{"formula": "Mn5O8", "sg": "C2/m", "xc": "PBEsol+DMFT at 600 K, paramagnetic", "largest equal-time local moment ⟨m_z²⟩^(1/2) from dynamical mean-field theory (DMFT) [Bohr magnetons]": 4.83, "largest screened local moment along one axis from paramagnetic DMFT [Bohr magnetons]": 4.81}
{"formula": "hexagonal trinickel silicide (Ni3Si)", "sg": "P63/mmc", "xc": "DFT-r2SCAN", "formation enthalpy [eV/atom]": -0.4, "measured": "Ni3Si (β', cubic, Pm-3m): formation enthalpy -35.5 kcal/mol"}